Calculated properties

When an In atom (bonded to 5 O; 3.94 Å from the defect) at interstitial H (charge +1; as a hydroxyl; nearest metals Zn at 2.3 Å, Zn at 2.5 Å, Zn at 2.5 Å, In at 2.6 Å and In at 2.7 Å) in amorphous phase of In-Ga-Zn-O with 3:1:2 cation stoichiometry is calculated with r2SCAN (remark: such values missed their lab check, which had only other elements; a learned potential made the glass), the quadrupole coupling C_Q of ¹¹⁵In is 208 MHz and the field-gradient asymmetry η is 0.76.

We ran HISS on interstitial H in amorphous In-Ga-Zn oxide (In:Ga:Zn = 3:2:1) (mean over sites) (remark: a learned potential made the glass; not checked against measurements) and found that its lowest single-hop barrier (charge +1, the proton moves to another O) is 0.74 eV.